Task: estimate the r2SCAN+rVV10 on rev-vdW-DF2 geometries result for an ordered monolayer of the alkyne C12H5F17 (R-C≡CH → RCC* + ½ H2, R = 1H,1H,2H,2H-perfluorodecyl) on clean Co(0001) (molecules packed at 3.81 per nm², 2 to a cell) (remark: not checked against measurements; uncertain by about 0.2 μB).
Answer: change in the ferromagnetic slab's spin moment on coating -0.4 μB per molecule